| Compound | Space group | System | Functional | Result |
|---|---|---|---|---|
| hexagonal Ca$_2$Zn$_2$SiGe | P-6m2, #187 | neutral Ca-site vacancy, 24-atom simulation cell | PBEsol | density of states within about 0.4 eV of the Fermi level 0.381 states/eV per atom |
| tetragonal Mg$_2$Ir$_2$Ga | P4/mbm, #127 | neutral Ga-site vacancy, 40-atom simulation cell | mBEEF | density of states within about 0.4 eV of the Fermi level 0.382 states/eV per atom |
| tetragonal Sc$_2$MoGa$_5$ | I4mm, #107 | neutral Mo-on-Ga antisite defect (10-fold site), 32-atom host supercell, chemical potentials taken from the elemental phases | PBEsol | formation energy 0.89 eV |
| rhombohedral Al$_7$P$_2$As$_3$Sb$_2$ | R3m, #160 | neutral P-on-Sb antisite defect (site 2 of 2), 56-atom host supercell, chemical potentials taken from the elemental phases | PBEsol | formation energy -1.12 eV |
| orthorhombic Hf$_5$W | Cmmm, #65 | - | HSE06 | formation energy 0.12 eV/atom |
| rhombohedral V$_8$W$_5$ | R-3m, #166 | neutral vanadium-site vacancy (14-fold site), in the vanadium-rich limit, using a cell of 52 atoms | PBEsol | formation energy 2.70 eV |
| Cs2RhF4Cl2 | I4/mmm | (100) surface, 10.4 Å film | r²SCAN+D3(BJ)-ATM | ionization potential 6.60 eV |
| orthorhombic CaCuO$_2$(110) slab | Cmmm, #65 | thickness t = 18.9 Å | HISS | work function 6.63 eV |